Computed values

wurtzite AlN in P63mc, (11-20) surface, 6.3 Å film by PBE+D3 -> CBM depth below vacuum 2.95 eV [experiment: AlN (wurtzite, P63mc): electron affinity = 1.9 eV (298 K)]